{"formula": "Nb3F7", "sg": "I4/mmm", "xc": "r²SCAN+rVV10", "formation energy [eV per atom]": -2.9}
{"formula": "ZnHf6N3", "sg": "P21/m", "xc": "r²SCAN", "formation energy [eV per atom]": -1.2}
{"formula": "CoFeN8V6", "sg": "P3m1, trigonal", "xc": "r²SCAN", "formation energy [eV per atom]": -1.0}
{"formula": "AsGe8Sb3Te4Zr8", "sg": "Pm, monoclinic", "xc": "r²SCAN", "formation energy [eV per atom]": -0.8}